formula, symmetry, case, theory, remark, result
Si dangling bond (backed by two C and one N) with added NH2 near the interface of nitrided SiO2 on 4H-SiC(11-20), -, 0.7 Å into the 4H-SiC from interface 2, r2SCAN, one site in one model; its depth differs with its charge; this method missed its lab check, "N-H bond distance, charge state 0 1.006 Å; harmonic-approximation N-H stretch wavenumber ν̃ at q = 0 3609 cm^-1; anharmonic ν(N-H), q = 0 3453 cm^-1; harmonic N–deuterium stretch wavenumber, q = 0 2637 cm^-1; anharmonic stretch wavenumber of the N-D bond, charge 0 2553 cm^-1"
hydrolysis of the Ge–Si bond in the SiGe cluster model GeH2(SiH3)-SiH3 by H2O in aqueous solution, -, "no further explicit waters, etchant at 1 mol/L, direct path with no adduct", ωB97M-V/SMD//B3LYP-D4, this method missed its lab check; ωB97M-V's barriers for Ge and SiGe are far above those from measured etch rates, activation free energy at 25 °C (largest rise from the reactants or any earlier minimum) 214.6 kJ mol⁻¹; decadic logarithm of the Eyring–Polanyi rate per bond in s⁻¹ at 25 °C in neat water -24.8
ordered Hf0.5Zr0.5O2, "Pc, #7", "Sr substituting for Hf next to Ti substituting for Hf, polar orthorhombic phase, Hf and Zr in alternate (001) planes, charge -1, spin 1/2, about C1 symmetry, nucleus: Sr with 8 O at 2.33 to 3.02 Å, part of the defect, 2.33 Å from the atom with the most spin", HSE06, "this charge is never the stable one; the sign means little, as η is near 1", ⁸⁷Sr quadrupolar coupling constant CQ -34.4 MHz; ηQ 0.97
clean (11-20) surface of the 4H polytype of SiC, -, "surface C atom (bonded to H and 3 Si; level with the adsorbate-free surface's top heavy atom) beside reacted EtOH (split into C2H5O (on Si) and H (on C)), coverage 0.93 per nm²", r2SCAN on r2SCAN+rVV10 geometries, other products may be lower, "ground-state q_Bader(C) -2.15 e; Bader atomic charge q(C) in the core-hole final state, hole charge counted -2.07 e"
non-crystalline In–Ga–Zn oxide with [In]:[Ga]:[Zn] = 1:4:1, -, "Ga atom (bonded to 4 O; 3.82 Å from the defect) at an O vacancy (charge 0; the missing O was bonded to 1 In, 1 Ga and 1 Zn; nearest metals Ga at 1.5 Å, In at 1.8 Å, Zn at 2.5 Å, Ga at 3.3 Å and Ga at 3.5 Å)", r2SCAN, such values missed their lab check; a learned potential made the glass, ⁷¹Ga NMR quadrupolar coupling parameter C_Q 23.6 MHz; asymmetry parameter η of the electric field gradient tensor 0.27
elementary step BHOC(CH3)(CHC(CH3)(O))* → BOC(CH3)(CHC(CH3)(O))* + H* over the Rh(100) slab, -, -, r2SCAN+rVV10//rev-vdW-DF2, not checked against measurements; a bond is so stretched that an adsorbate may be little more than its pieces, "energy change of the surface reaction, each species adsorbed on its own -0.88 eV"
unmodified palladium (111), -, "ordered monolayer of the carboxylic acid C9H18O2 (R-COOH → RCOO* + ½ H2, R = octyl), 4.36 molecules per nm², 2 per cell", BEEF-vdW on rev-vdW-DF2 geometries, not checked against measurements; r2SCAN+rVV10's magnetism here may be an artefact, reaction energy per molecule relative to the uncoated surface and gas-phase molecules (negative = favorable) -0.46 eV; surface work function prior to functionalisation 5.47 eV
α-quartz SiO2(10-10) with 7.6 vicinal silanols per nm², -, "etch step (*O)3SiF + Cl2(g) → (*O)2SiClF + *OCl (Cl2 breaking the Si-O back bond), 1.31 nm² cell", rev-vdW-DF2//r2SCAN+rVV10, not checked against measurements; the reference surface relaxed to a lower form, adsorption energy of the pre-reaction complex (negative if exothermic) -0.33 eV; energy of reaction (infinitely separated reactants to product) 2.39 eV; reaction energy from separated reactants to product at the most favorable site found 1.66 eV
second intermediate of the Si(NH2)2(OH)–NHSiH3 cluster (modelling silicon nitride) during aqueous cleavage of its Si–N bond by F⁻, -, "6 further explicit waters, etchant at 1 mol/L, associative path; at this point: adduct", ωB97M-V/SMD//B3LYP-D4, -, WBI(Si–N_leaving) 0.35; partial charge on the central Si from IAO population analysis 1.80 e; IAO-derived partial atomic charge on the N being displaced -0.94 e; Si-F WBO (newly formed bond) 0.51
clean InAs(001)-(2×4)β2, -, "reaction CCl4(g) → CCl3* + Cl* (dissociative adsorption; CCl3 goes to the As atom and Cl to the In atom) at a threefold atom at the trench's edge and the dimer atom that it bears (bare In and bare As), 2.96 nm² cell", RPBE//r2SCAN+rVV10, not checked against measurements, precursor-state adsorption energy before reaction (negative = bound) 0.26 eV; E_rxn (product vs. separated reactants) -1.12 eV
"NH2/H-terminated Si(100)-(2×1) (one of each per dimer, all NH2 on the same side of the dimer row)", -, "adsorbed product of the step N-H* + InMe3 → N-InMe2* + CH4, coverage 0.85 per nm²", r2SCAN on r2SCAN+rVV10 geometries, the product may have lower forms, vacuum level with the adsorbate relative to that of the adsorbate-free surface 0.18 eV
wurtzite GaN, P63mc, "Fe on Ga's site next to P on N's site, charge -1, Cs symmetry, atom: the defect's P, with 3 Ga and 1 Fe as neighbours", r2SCAN, -, highest single-atom vibrational wavenumber with all other atoms frozen 432 cm^-1; Einstein wavenumber along the intermediate principal axis (all other atoms fixed) 425 cm^-1; Einstein wavenumber along the softest principal axis (all other atoms fixed) 409 cm^-1